Computed values

Q: What does r2SCAN meta-GGA give for monoclinic Ba3SrY8Cu4O20 in #6?
A: The gap slope with pressure is 7.0 meV/GPa, the calculated gap slope with log volume is -0.92 eV, the calculated least direct gap slope with log volume is 0.32 eV, the log moment slope with log volume is 0.07 and the hydrostatic bulk modulus is 132 GPa.

Q: What does r2SCAN+U give for monoclinic AgCu4F8 in #12?
A: The states at the Fermi level is 0.90 per eV per atom.